an interstitial O2 molecule in amorphous In-Ga-Zn oxide (In:Ga:Zn = 1:2:1), at a site beside a void where it rests at charge 0 as a triplet O2 molecule, with O bonded to no metal, and O bonded to Zn at 2.32 Å by hybrid DFT (HSE06) (remark: a learned potential made the glass; not checked against measurements, and a related check on crystals missed; one site in one model) -> effective electron–electron correlation energy U 0.49 eV
Zr2NiP (P21/m), r2SCAN structure, axes b < a < c by LAK + Boltzmann transport with a constant relaxation time (remark: the same calculation in r2SCAN missed its lab check on Hall coefficients for a constant mean free path; so anisotropic that a polycrystal's value can lie far from the mean) -> low-field ordinary Hall constant at 295 K, averaged over field directions (positive if hole-like) 1.63 ×10⁻¹⁰ m³/C
non-crystalline Si3N4 with 4.3 surface NH2 and 4.3 surface NH per square nanometer, reaction N-[C3H7Cl2Si]* + HfCl4 → N-HfCl3* + [C3H7Cl2Si]Cl at a full inhibitor layer of trichloro(propyl)silane (bound by Si(nPr)Cl3 + H* → SiC3H7Cl2* + HCl; 2.6 per nm²), less one molecule per cell,, 1.16 nm² cell by r²SCAN+rVV10 (remark: an unconfirmed saddle; one patch of a glass that a learned potential made; the slab has a lower form) -> qB(reacting N, TS) from Bader charge analysis -2.19 e, qB(reacting Si, TS) from Bader charge analysis 2.89 e, qB(reacting Hf, TS) from Bader charge analysis 2.50 e, qB(reacting Cl, TS) from Bader charge analysis -0.77 e
dissociation of Al(N(CH3)2)Br2* into Al(N(CH3)2)Br* and Br* on Al-terminated Al3Ta(110) by rev-vdW-DF2 (remark: this method missed its lab check) -> barrier height from the adsorbed reactant to the transition state 0.49 eV, ETS relative to the gas-phase reactant -2.33 eV
tetragonal titanium trialuminide (I4/mmm), Ti antisite on the Al site, site of multiplicity 2 and symmetry 4/mmm, D022 structure by r²SCAN + dilute-defect thermodynamics with r²SCAN vibrations (remark: not checked against measurements; uses lower magnetic states in which it wasn't relaxed) -> log₁₀ of the thermal-equilibrium defect concentration per lattice site at 400 °C at exact stoichiometry -9.8, log10 of the equilibrium defect concentration per lattice site at 400 °C with 0.2 at.% excess Al -16.8, log10 of the equilibrium defect concentration per lattice site at 400 °C with 0.2 at.% excess Ti -2.7
H interstitial in 3:1:2 (In:Ga:Zn) amorphous In-Ga-Zn oxide, 168-atom sample no. 5 by DD-PBE0 + transition-state theory with r²SCAN prefactors (remark: a learned potential made the glass; the activation energy is too high, to judge by measurements; the highest saddle's energy is only estimated) -> diffusion activation energy of the defect (charge state +1, 100–400 °C) 1.15 eV, log10 D0 (cm²/s), q = +1, 100–400 °C -1.4
NbCl5 adsorbed on a bare NiAl(110) slab, coverage 1.08 per nm², intact by vdW-DF2 -> shortest bond from adsorbate Nb to surface Ni 2.56 Å
amorphous SiO2 with 4.1 OH per nm², reaction Ru(tmm)(CO)3 → Ru(tmm)(CO)2* + CO (Ru(tmm)(CO)3 = tricarbonyl(trimethylenemethane)ruthenium) at a full inhibitor layer of benzotriazole (bound by benzotriazole + OH* → C6H4N3* + H2O; 2.1 per nm²), less one molecule per cell,, 1.45 nm² cell by HSE06-D3(BJ)//r²SCAN+rVV10 (remark: not checked against measurements; a lower path may exist; from a constrained structure, not a true saddle; one patch of a glass that a learned potential made; the reference layer relaxed to a lower form; the slab has a lower form) -> apparent barrier (transition state vs. separated reactants) 1.45 eV, activation barrier from the adsorbed state 2.22 eV, shift of the transition-state energy by the inhibitor, inhibited less uninhibited surface, each at its best site 0.50 eV
one Pt atom on free-standing pristine monolayer 1T-HfS2 by rev-vdW-DF2 on r²SCAN+rVV10 geometries (remark: the same calculation in r2SCAN+rVV10 missed its lab check; may not be converged) -> relative energy of the permeation transition state (reference: isolated atom) -2.46 eV
amorphous Ga-Zn oxide (Ga:Zn = 5:1), Zn atom (neighbours O at 1.93, 1.94 and 1.97 Å; nearest metal Ga at 2.95 Å; 2.34 Å from the defect) at an O vacancy (charge +1; the missing O was bonded to 2 Ga and 1 Zn; nearest metals Ga at 1.5 Å, Zn at 2.3 Å, Ga at 2.4 Å, Ga at 3.0 Å and Zn at 3.5 Å) by LAK on r²SCAN geometries (remark: a learned potential made the glass; this form is never the stable one in HSE06) -> l = 0 component of the spin population in the atom's PAW augmentation sphere 0.005 electrons, p component of the local spin magnetization in the PAW sphere 0.010 electrons, spin-up minus spin-down d occupation in the atom's PAW sphere 0.009 electrons
a shorted capacitor of tetragonal (P4mm) PbTiO3 (001) between Ir(001) electrodes, 17 cation planes thick, ending in PbO, fcc Ir strained to fit the film, abrupt single-domain model by LDA on r²SCAN+rVV10 geometries (remark: not checked against measurements) -> out-of-plane E-field in the film (negative if depolarizing) 0.4 MV/cm
Nb(NH2)2⁻(g) → Nb(NH2)⁻(g) + NH2(g) by ωB97M-V//ωB97X-D3(BJ) (remark: not checked against measurements) -> dissociation energy at 0 K 3.89 eV
a-InGaZnO4, Ga atom (bonded to 4 O; to 5 O without the defect; 2.49 Å from the defect) at an O vacancy holding two H (charge +2; as one H on metal and a hydroxyl; the missing O was bonded to 2 Ga and 1 Zn; nearest metals Ga at 2.0 Å, Zn at 2.1 Å, Ga at 2.5 Å, Ga at 3.1 Å and In at 3.4 Å) by DFT (r2SCAN) (remark: not checked against measurements; a learned potential made the glass; without the cell's charged background, about 0.2 eV higher per unit of positive charge; with the core hole its sign may differ) -> initial-state Ga 1s binding energy relative to the average for gallium in the defect-free film 0.54 eV, initial-state Ga 1s core-level binding energy shift relative to the same atom in the defect-free structure 0.38 eV
amorphous oxide of In and Ga in the atomic ratio 1:2, Ga atom (bonded to 4 O; 3.58 Å from the defect) at an O vacancy (charge +2; the missing O was bonded to 2 In and 2 Ga; nearest metals In at 2.1 Å, Ga at 2.4 Å, Ga at 2.5 Å, In at 2.5 Å and Ga at 3.6 Å) by LAK on r²SCAN geometries (remark: such values missed their lab check; a learned potential made the glass) -> ⁷¹Ga quadrupolar coupling constant C_Q 15.5 MHz
free pair of neutral fluorine and chlorine atoms, lowest electronic state found, head-on collision, by centre-of-mass energy by scalar-relativistic MP2 (remark: not checked against measurements) -> r_min(E = 1 eV) 1.268 Å, r_min(E = 3 eV) 1.213 Å, r_min(E = 10 eV) 1.096 Å, r_min(E = 30 eV) 0.943 Å, r_min(E = 100 eV) 0.749 Å, r_min(E = 300 eV) 0.563 Å
H/Si(110) (1 H on each first-layer Si), reaction Si-H* + aniline → Si-NHPh* + H2, 1.25 nm² cell, gas at 10 Pa by transition-state theory on optB88-vdW//r²SCAN+rVV10 (remark: r2SCAN+rVV10 missed its lab check on sticking probabilities; with estimated vibrations) -> lg(r_net / s⁻¹) per site, competing pathways excluded, T = 150 °C -19.3, lg(r_net / s⁻¹) per site, competing pathways excluded, T = 250 °C -15.8, lg(r_net / s⁻¹) per site, competing pathways excluded, T = 350 °C -13.4, lg(r_net / s⁻¹) per site, competing pathways excluded, T = 450 °C -11.6
bare CoSi2(111), ending in a Si-Co-Si trilayer, surface Si atom (bonded to 2 Co and 2 Si, and to C of the adsorbate; level with the adsorbate-free surface's top heavy atom; one of 2 alike) beside intact adsorbed CF, coverage 0.91 per nm² by r²SCAN on r²SCAN+rVV10 geometries (remark: at best metastable, as a reacted form is lower; a bond of the surface opens) -> ground-state Bader charge of Si 0.73 e, Q_Bader of Si (final state, incl. core-hole charge) -0.22 e
migration of the H atom deeper into RuAl at its Al-terminated (100) surface, 1.4 H atoms/nm², from its most stable site on the surface to that up to 2.15 Å deep by r²SCAN+rVV10 on rescaled rev-vdW-DF2 geometries (remark: not checked against measurements) -> Ea (overall, without ZPE) 1.22 eV
SiI2_ads → SiI_ads + I_ads on silicon-terminated tetragonal MoSi2(112) by optB88-vdW//rev-vdW-DF2 (remark: not checked against measurements; a pose with a barely broken bond is lower; the surface itself rearranges) -> reaction energy relative to isolated adsorbed species, without coadsorbate interactions -0.26 eV
gaseous VMe⁻, anion of: methylvanadium by ωB97M-V//ωB97X-D3(BJ) -> 2S+1 (ground state) 4
clean W(110), reaction [CH3S]* + Hf(NMe2)4 → NMe2* + [CH3S]Hf(NMe2)3 (Hf(NMe2)4 = tetrakis(dimethylamido)hafnium) at a full inhibitor layer of methanethiol (bound by MeSH → CH3S* + ½ H2; 8.1 per nm²), 1.48 nm² cell, gas at 10 Pa by transition-state theory on rev-vdW-DF2//r²SCAN+rVV10 (remark: not checked against measurements; from a constrained structure, not a true saddle; the final products' energy is unknown; with estimated vibrations) -> lg(r_net / s⁻¹) per site, competing pathways excluded, T = 150 °C -62.9, lg(r_net / s⁻¹) per site, competing pathways excluded, T = 250 °C -52.2, lg(r_net / s⁻¹) per site, competing pathways excluded, T = 350 °C -44.9
Ti-doped monoclinic HfO2 (P21/c) with 12.5% of cation sites substituted, clamped to the polar phase's (001) plane at +2% biaxial strain, in its own lowest orientation, one quasi-random Hf28Ti4O64 cell by DFT-PBEsol (remark: not checked against measurements) -> average clamped static dielectric constant 20.4, strain-clamped static permittivity along the film normal, with both the long axis and the twofold axis in the plane of the film 24.0, mean optical dielectric constant 5.22, lowest principal static dielectric constant at constant strain 16.4, middle eigenvalue of the static dielectric tensor at fixed strain 20.7, maximum principal static dielectric constant, strain-clamped 24.1
reaction RhCp(CO)2* + O* → RhCp(CO)* + CO2* on Rh(111) by optB88-vdW//rev-vdW-DF2 (remark: the same calculation in rev-vdW-DF2 missed its lab check; a lower path, on which other bonds change too, may exist) -> activation energy relative to the separately adsorbed reactants 1.33 eV
monoclinic arsenic(III) selenide (C2/m), interstitial Ni atom by hybrid DFT (HSE06) (remark: a lower state may be missing; a further charge may be stable; this method missed its lab check) -> q_max (stable charge states) 2 e, lowest stable charge state q 0.00 e